First-principles data

| formula | case | method | remark | result |
|---|---|---|---|---|
| O vacancy in the near-interface region of SiO$_2$ on strained Si$_{0.75}$Ge$_{0.25}$(001) (matched to Si) | 5.7 Å into the amorphous SiO2 from interface 1, total charge 0, reaction: Si-Si + NH3 → Si-NH2 + H-Si | RPBE | one path at one site in one model; an end point may not be fully relaxed; may include a change elsewhere in the stack; not checked against measurements | activation energy of the forward reaction 1.84 eV; reverse energy barrier 2.06 eV; energy change of the reaction (products minus reactants) -0.22 eV |
| SiO$_2$ on strained Si$_{0.5}$Ge$_{0.5}$(001), lattice-matched in-plane to Si | Si dangling bond (backed by two Si and one Ge, a centre of the Pb family) near the interface, 0.9 Å into the Si0.5Ge0.5 from interface 1, total charge 0, reaction: Si• + HF → Si-F + H | r2SCAN meta-GGA | one path at one site in one model; the released atom ends up bonded, not free; an end point may not be fully relaxed; more than one step, with one saddle converged; not checked against measurements | activation energy of the forward reaction 1.30 eV |